Computed values

r²SCAN+rVV10 run on Cs₂AgNbS₄ in Fddd finished: calculated density = 3.95 g/cm^3, energy above the convex hull of competing phases = 12 meV/atom, cohesive energy Ec = 4.20 eV per atom
PBEsol, quasi-harmonic to first order run on YPdPb in P6̄2m finished: PBEsol coefficient of linear thermal expansion (CLTE) at 300 K, averaged over the three axes = 13.5 ×10⁻⁶ K⁻¹, mean linear CTE (300–1000 K, PBEsol) = 14.0 ×10⁻⁶ K⁻¹, PBEsol Grüneisen parameter γ at 300 K = 2.02, PBEsol temperature derivative of pressure at constant volume at 300 K = 3.74 MPa/K, a-axis thermal expansion coefficient at 300 K (PBEsol) = 17.0 ×10⁻⁶ K⁻¹, axial thermal expansivity in the b direction at 300 K from DFT-PBEsol = 17.0 ×10⁻⁶ K⁻¹
HSEsol run on ordered Mg₀.₈Cd₀.₂S in I4̄ finished: net magnetization = 0.0 μB per atom
DFT (PBE) run on Y₄Ir₇Si₆ in Im3̄m finished: formation energy from the elements = -1.0 eV per atom
r²SCAN+U fit to orders run on Ni3CoO4 in Pm-3m, transition: Néel finished: θCW (fit to energies of magnetic configurations) = -343 K, magnon bandwidth from energy mapping = 121 meV
HSE06 hybrid DFT run on As₂OI₄ in P1̄ finished: theoretical direct gap Eg^dir = 2.57 eV
HSE06 hybrid DFT run on TlLu(PO4)2 in C2/m finished: formation energy from the elements = -2.4 eV per atom
r²SCAN linear response run on InVCl2F2 in P4/mmm finished: energy width of the spin-wave dispersion from a linear-response (LR) calculation = 25 meV, paramagnetic Curie temperature θp from linear-response theory = -93 K, spin-wave velocity vsw from linear-response theory = 10.2 km/s
HSE06 hybrid DFT run on Fe₂GeSe₅ in C2 (remark: from a coarse k-mesh) finished: HSE06 mean altermagnetic band splitting = 0.078 eV
r2SCAN meta-GGA run on Li₃Mn₅N₈ in R3̄m finished: theoretical energy gap = 0.0 eV
r2SCAN meta-GGA run on TiAgZn in P6₃/mmc finished: formation energy from the elements = -0.1 eV per atom
r²SCAN+U run on SrCo2O3 in Cmc21 finished: net magnetization = 0.0 μB per atom